## orthorhombic Ga3AlAs2Sb2 (space group Pmm2)
PET-OMAD-S (machine-learned potential) results
energy of formation: -0.2 eV per atom

## hexagonal TbFeGe (space group P-6m2)
DFT (PBE) results
energy of formation: -0.4 eV per atom

## Dy3Fe6Sn2 (space group Im-3m)
DFT (PBE) results
energy of formation: -0.1 eV per atom

## Hf4S5TeSe2 (space group Cm)
optB88-vdW results
energy of formation: -1.6 eV per atom

## monoclinic Ge3Si5C4 (space group Pm)
DFT-LDA results
remark: doubtful: it includes the strain energy of another functional's geometry
energy of formation: 0.6 eV per atom

## Ge3Sn (space group Cmmm)
MACE-MPA-0 (machine-learned potential) results
energy of formation: 0.2 eV per atom

## monoclinic Pb3SSeTe (space group Cm)
RPBE results
remark: doubtful: it includes the strain energy of another functional's geometry
energy of formation: -0.5 eV per atom

## orthorhombic ZrSi2O6 (space group C222)
DFT (PBEsol) results
energy of formation: -2.9 eV per atom

## tetragonal Pb2FeNbO6 (space group P4/mmm)
WC results
remark: doubtful: it includes the strain energy of another functional's geometry
energy of formation: -1.7 eV per atom

## hexagonal MnVC2 (space group P-6m2)
DFT-LDA results
energy of formation: -0.2 eV per atom

## trigonal Sc2Al3BN6 (space group P3m1)
r2SCAN meta-GGA results
remark: doubtful: it includes the strain energy of another functional's geometry
energy of formation: -1.4 eV per atom

## rhombohedral CdSnSTe (space group R3m)
DFT (PBEsol) results
energy of formation: -0.4 eV per atom